First-principles data

According to SevenNet-0 (machine-learned potential), SrCaZrPbO6 in R3 has an elastic constant C44 of 55.27 GPa, a highest phonon frequency at q = 0 for the cell used in the calculation of 656.3 cm⁻¹, a Poisson's ratio from the Hill-averaged bulk and shear moduli of 0.298, a polycrystalline longitudinal elastic wave velocity v_l of 5.616 km/s, a v_t (polycrystal) of 3.013 km/s and a Debye temperature from elastic wave velocities of 409.9 K.
According to MACE-MPA-0 (machine-learned potential), tetragonal MgZrGa₆ in P4/mmm has an elastic constant C44 of 23.58 GPa, a Poisson's ratio from the Hill-averaged bulk and shear moduli of 0.359, a polycrystalline longitudinal elastic wave velocity v_l of 4.104 km/s, a v_t (polycrystal) of 1.924 km/s and a Debye temperature from elastic wave velocities of 247.0 K.
According to MACE-MPA-0 (machine-learned potential), rhombohedral Hf₃PtS₇Te in R3m has an elastic constant C44 of 20.41 GPa, a Poisson's ratio from the Hill-averaged bulk and shear moduli of 0.293, a polycrystalline longitudinal elastic wave velocity v_l of 3.362 km/s, a v_t (polycrystal) of 1.820 km/s and a Debye temperature from elastic wave velocities of 212.2 K.
According to DFT-PBEsol, rhombohedral Sr₂LaRuO₆ in R3̄ (remark: not the ground state) has an elastic constant C44 of 37.48 GPa, a highest phonon frequency at q = 0 for the cell used in the calculation of 713.3 cm⁻¹, a maximum spin magnetic moment on a single atom of 1.685 μ_B, a Poisson's ratio from the Hill-averaged bulk and shear moduli of 0.353, a polycrystalline longitudinal elastic wave velocity v_l of 5.573 km/s and a v_t (polycrystal) of 2.657 km/s.
According to PET-OMat-S (machine-learned potential), tetragonal HfMnGa in I4mm has an elastic constant C44 of 68.27 GPa, a Poisson's ratio from the Hill-averaged bulk and shear moduli of 0.329, a polycrystalline longitudinal elastic wave velocity v_l of 4.795 km/s, a v_t (polycrystal) of 2.421 km/s and a Debye temperature from elastic wave velocities of 323.8 K.
At the DFT-PBEsol level, cubic SrCaAuP in F4̄3m shows an elastic constant C44 of 20.42 GPa, a Poisson's ratio from the Hill-averaged bulk and shear moduli of 0.278, a polycrystalline longitudinal elastic wave velocity v_l of 3.878 km/s, a v_t (polycrystal) of 2.150 km/s and a Debye temperature from elastic wave velocities of 248.3 K.
At the PET-OMAD-S (machine-learned potential) level, rhombohedral RbIrS₂ in R3m shows an elastic constant C44 of 31.96 GPa, a Poisson's ratio from the Hill-averaged bulk and shear moduli of 0.272, a polycrystalline longitudinal elastic wave velocity v_l of 4.323 km/s, a v_t (polycrystal) of 2.418 km/s and a Debye temperature from elastic wave velocities of 291.8 K.
At the PET-OMat-S (machine-learned potential) level, tetragonal MgNb₂Rh₃ in P4/mmm shows an elastic constant C44 of 78.68 GPa and a Poisson's ratio from the Hill-averaged bulk and shear moduli of 0.335.
At the DFT-PBEsol level, tetragonal CuHg₂GaS₄ in I4̄ shows an elastic constant C44 of 34.26 GPa, a Poisson's ratio from the Hill-averaged bulk and shear moduli of 0.349, a polycrystalline longitudinal elastic wave velocity v_l of 4.039 km/s, a v_t (polycrystal) of 1.947 km/s and a Debye temperature from elastic wave velocities of 234.4 K.
At the PET-MAD-S 1.6+D3(BJ) (machine-learned potential) level, trigonal YAgSe₂ in P3m1 shows an elastic constant C44 of 5.30 GPa, a Poisson's ratio from the Hill-averaged bulk and shear moduli of 0.394, a polycrystalline longitudinal elastic wave velocity v_l of 3.623 km/s, a v_t (polycrystal) of 1.516 km/s and a Debye temperature from elastic wave velocities of 172.5 K.
According to MACE-MPA-0 (machine-learned potential), tetragonal Hf₂Sn₂O in P4/mmm has an elastic constant C44 of 31.68 GPa, a Poisson's ratio from the Hill-averaged bulk and shear moduli of 0.346, a polycrystalline longitudinal elastic wave velocity v_l of 3.823 km/s, a v_t (polycrystal) of 1.855 km/s and a Debye temperature from elastic wave velocities of 227.8 K.
According to PET-OMat-S (machine-learned potential), trigonal Zn₆S₂Se₃Te in P3m1 has an elastic constant C44 of 21.52 GPa, a Poisson's ratio from the Hill-averaged bulk and shear moduli of 0.301, a polycrystalline longitudinal elastic wave velocity v_l of 4.303 km/s, a v_t (polycrystal) of 2.297 km/s and a Debye temperature from elastic wave velocities of 267.1 K.
At the PET-OMAD-S (machine-learned potential) level, tetragonal Tl₂MgSiS₄ in I4̄2m shows an elastic constant C44 of 6.92 GPa and a Poisson's ratio from the Hill-averaged bulk and shear moduli of 0.345.
According to MACE-MPA-0 (machine-learned potential), ZnIr2Sn2 in P-3m1 has an elastic constant C44 of 49.79 GPa, a Poisson's ratio from the Hill-averaged bulk and shear moduli of 0.352, a polycrystalline longitudinal elastic wave velocity v_l of 3.933 km/s, a v_t (polycrystal) of 1.879 km/s and a Debye temperature from elastic wave velocities of 238.0 K.
According to PET-OMat-S (machine-learned potential), rhombohedral CsIrS₂ in R3m has an elastic constant C44 of 27.34 GPa, a Poisson's ratio from the Hill-averaged bulk and shear moduli of 0.269, a polycrystalline longitudinal elastic wave velocity v_l of 4.081 km/s, a v_t (polycrystal) of 2.294 km/s and a Debye temperature from elastic wave velocities of 267.6 K.
At the SevenNet-l3i5 (machine-learned potential) level, NbZn2Mg in P4/mmm shows an elastic constant C44 of 68.88 GPa, a Poisson's ratio from the Hill-averaged bulk and shear moduli of 0.332, a polycrystalline longitudinal elastic wave velocity v_l of 4.963 km/s, a v_t (polycrystal) of 2.490 km/s and a Debye temperature from elastic wave velocities of 326.3 K.
According to DFT-PBEsol, tetragonal ordered Cd₀.₂Hg₀.₈Te in I4̄m2 has an elastic constant C44 of 20.27 GPa, a Poisson's ratio from the Hill-averaged bulk and shear moduli of 0.349, a polycrystalline longitudinal elastic wave velocity v_l of 2.841 km/s, a v_t (polycrystal) of 1.367 km/s and a Debye temperature from elastic wave velocities of 140.6 K.
At the SevenNet-l3i5 (machine-learned potential) level, rhombohedral CaCuF₆ in R3̄ shows an elastic constant C44 of 22.53 GPa, a Poisson's ratio from the Hill-averaged bulk and shear moduli of 0.223, a polycrystalline longitudinal elastic wave velocity v_l of 2.993 km/s, a v_t (polycrystal) of 1.786 km/s and a Debye temperature from elastic wave velocities of 244.1 K.
According to PET-OMat-S (machine-learned potential), tetragonal Hf₂NbAs in P4/mmm has an elastic constant C44 of 56.80 GPa, a Poisson's ratio from the Hill-averaged bulk and shear moduli of 0.292, a polycrystalline longitudinal elastic wave velocity v_l of 4.321 km/s, a v_t (polycrystal) of 2.341 km/s and a Debye temperature from elastic wave velocities of 290.8 K.
At the PET-OMat-S (machine-learned potential) level, tetragonal MnInGaTe₄ in I4̄ (remark: not the ground state) shows an elastic constant C44 of 16.84 GPa, a Poisson's ratio from the Hill-averaged bulk and shear moduli of 0.270, a polycrystalline longitudinal elastic wave velocity v_l of 2.825 km/s, a v_t (polycrystal) of 1.586 km/s and a Debye temperature from elastic wave velocities of 162.2 K.
At the DFT-PBEsol level, tetragonal MgCu₂GeTe₄ in I4̄2m shows an elastic constant C44 of 25.96 GPa, a Poisson's ratio from the Hill-averaged bulk and shear moduli of 0.332, a polycrystalline longitudinal elastic wave velocity v_l of 3.764 km/s, a v_t (polycrystal) of 1.888 km/s and a Debye temperature from elastic wave velocities of 208.0 K.
According to SevenNet-0 (machine-learned potential), Li4CdN2 in R-3m has an elastic constant C44 of 34.08 GPa, a Poisson's ratio from the Hill-averaged bulk and shear moduli of 0.253, a polycrystalline longitudinal elastic wave velocity v_l of 5.665 km/s, a v_t (polycrystal) of 3.259 km/s and a Debye temperature from elastic wave velocities of 477.1 K.
According to PET-OMat-S (machine-learned potential), Hf5Ni3 in P4/mmm has an elastic constant C44 of 50.44 GPa, a Poisson's ratio from the Hill-averaged bulk and shear moduli of 0.349, a polycrystalline longitudinal elastic wave velocity v_l of 3.850 km/s, a v_t (polycrystal) of 1.855 km/s and a Debye temperature from elastic wave velocities of 239.0 K.
At the DFT-PBEsol level, CsIF2 in P63/mmc shows an elastic constant C44 of -0.92 GPa.
At the PET-OMat-S (machine-learned potential) level, rhombohedral ordered Sr₂NCl₀.₅I₀.₅ in R3̄m shows an elastic constant C44 of 22.77 GPa, a Poisson's ratio from the Hill-averaged bulk and shear moduli of 0.242, a polycrystalline longitudinal elastic wave velocity v_l of 4.213 km/s, a v_t (polycrystal) of 2.458 km/s and a Debye temperature from elastic wave velocities of 275.6 K.
According to PET-OMAD-S (machine-learned potential), CaLaAsS in R3m has an elastic constant C44 of 39.60 GPa, a Poisson's ratio from the Hill-averaged bulk and shear moduli of 0.300, a polycrystalline longitudinal elastic wave velocity v_l of 4.661 km/s, a v_t (polycrystal) of 2.491 km/s and a Debye temperature from elastic wave velocities of 279.7 K.
At the MACE-MPA-0 (machine-learned potential) level, hexagonal SrPt₂Al₉ in P6/mmm shows an elastic constant C44 of 43.10 GPa, a Poisson's ratio from the Hill-averaged bulk and shear moduli of 0.324, a polycrystalline longitudinal elastic wave velocity v_l of 5.074 km/s, a v_t (polycrystal) of 2.591 km/s and a Debye temperature from elastic wave velocities of 321.9 K.
At the MACE-MPA-0 (machine-learned potential) level, rhombohedral AuGaO₂ in R3̄m shows an elastic constant C44 of 31.61 GPa, a Poisson's ratio from the Hill-averaged bulk and shear moduli of 0.337, a polycrystalline longitudinal elastic wave velocity v_l of 4.479 km/s, a v_t (polycrystal) of 2.223 km/s and a Debye temperature from elastic wave velocities of 318.8 K.
According to DFT-PBEsol, chalcopyrite AgAlSe2 in I-42d has an elastic constant C44 of 23.06 GPa, a Poisson's ratio from the Hill-averaged bulk and shear moduli of 0.366, a polycrystalline longitudinal elastic wave velocity v_l of 4.139 km/s, a v_t (polycrystal) of 1.903 km/s and a Debye temperature from elastic wave velocities of 221.0 K.
According to rev-vdW-DF2, hexagonal SrRh₃Ga₂ in P6/mmm has an elastic constant C44 of 72.86 GPa, a Poisson's ratio from the Hill-averaged bulk and shear moduli of 0.288, a polycrystalline longitudinal elastic wave velocity v_l of 5.095 km/s, a v_t (polycrystal) of 2.781 km/s and a Debye temperature from elastic wave velocities of 353.0 K.
At the SevenNet-l3i5 (machine-learned potential) level, rhombohedral CdIn₂SiO₆ in R3̄ shows an elastic constant C44 of 49.34 GPa, a Poisson's ratio from the Hill-averaged bulk and shear moduli of 0.302, a polycrystalline longitudinal elastic wave velocity v_l of 5.923 km/s, a v_t (polycrystal) of 3.152 km/s and a Debye temperature from elastic wave velocities of 460.3 K.
At the SOGGA level, cubic Sr₂AuP in Fm3̄m shows an elastic constant C44 of 26.39 GPa, a Poisson's ratio from the Hill-averaged bulk and shear moduli of 0.244, a polycrystalline longitudinal elastic wave velocity v_l of 3.777 km/s, a v_t (polycrystal) of 2.197 km/s and a Debye temperature from elastic wave velocities of 247.5 K.